According to rev-vdW-DF2, one zinc atom incorporated on the aluminum sublattice of RhAl at 4.3 Å below the Al/Rh-terminated (110) face (remark: this method missed its lab check on pure metals) has a substitution energy (Zn taken from solid Zn, Al returned to solid Al) of 1.11 eV.
According to rev-vdW-DF2, the (100) face of molybdenum with one platinum atom incorporated substitutionally in its first atomic layer (remark: this method missed its lab check on pure metals) has a substitution energy (Pt taken from solid Pt, Mo returned to solid Mo) of -1.62 eV and a segregation energy (from the like site 4.6 Å deep, negative if this site is favored) of -1.77 eV.